Computed values

Calculations on Ti4VCN4 in Immm, No. 71 with r²SCAN yield a ΔE_f of -1.67 eV atom⁻¹.
With r²SCAN+rVV10, we obtain for ZrWMo2Si4 in Pmm2 (remark: doubtful: it includes the strain energy of another functional's geometry) a ΔE_f of -0.19 eV atom⁻¹.
Calculations on a 2D slab of ZrVP2Cl2 with LDA yield a ΔE_f of -0.84 eV atom⁻¹.
Calculations on In4Te3S in Cmmm with GGA-PBEsol (remark: doubtful: it includes the strain energy of another functional's geometry) yield a ΔE_f of -0.26 eV atom⁻¹.
With GGA-PBE, we obtain for InGaScAlSe6 in R3, No. 146 (remark: doubtful: it includes the strain energy of another functional's geometry) a ΔE_f of -0.80 eV atom⁻¹.
With PBE+D3, we obtain for Na3AlCSe in Ima2, No. 46 (remark: doubtful: it includes the strain energy of another functional's geometry) a ΔE_f of -0.24 eV atom⁻¹.
Calculations on the Co-Cu-Sn compound Co3Cu3Sn2 in Pmm2, No. 25 with GGA-PBEsol yield a ΔE_f of 0.04 eV atom⁻¹.
Calculations on FeNiB2 (iron nickel boride) in P2/c, No. 13 with MS2 (remark: doubtful: it includes the strain energy of another functional's geometry) yield a ΔE_f of -0.22 eV atom⁻¹.